Ga3 O6 Zr1 in #14
functional: DFT (r2SCAN)
ρ: 5.95 g/cc
formation energy ΔEcp relative to the most competing phases: 46 meV/atom
cohesive energy: 5.60 eV/atom

N3 Sn1 Sr2 Y1 in #121
functional: DFT (r2SCAN)
volume per atom: 19.4 Å³ per atom